Calculations on NbCo intermetallic (Pm-3m, no. 221) with rSCAN yield a magnetic moment of 0.00 μB/atom.

Calculations on CsMn<sub>3</sub>P<sub>5</sub>O<sub>19</sub> (Cm, no. 8) with PBE+U yield a magnetic moment of 0.32 μB/atom.